Calculated properties

[SevenNet-0 (machine-learned potential)] HfAg3F7 [Cm], uniaxial strain ∥ [100]: -1.2%: volume = 15.8 Å³ per atom
[r²SCAN] Pd2Ir [I4/mmm], at 4 GPa: lattice constant a = 2.742 Å, lattice constant c = 11.54 Å, density = 15.50 g/cm³, mean distance to the nearest neighbour = 2.708 Å, shortest distance from Ir to its first shell of neighbours = 2.708 Å, longest distance from Ir to its first shell of neighbours = 2.742 Å